an O vacancy with added H near the interface of Al2O3 on In0.5Ga0.5As(110), 0.3 Å into the amorphous Al2O3 from interface 1, the upper (110) face of In0.5Ga0.5As against Al2O3 / HSE06 (remark: one site in one model; shallow levels aren't counted; the passivant doesn't stay bonded at the defect; includes a wider rearrangement of the stack; its depth differs with its charge) / stable charge across the gap of In0.5Ga0.5As 1 e
a P vacancy near the interface of pseudomorphic In0.5Ga0.5As on InP(001), 2.3 Å into the InP from interface 1 / r2SCAN (remark: one site in one model; shallow levels aren't counted) / stable charge across the gap of In0.5Ga0.5As 1 e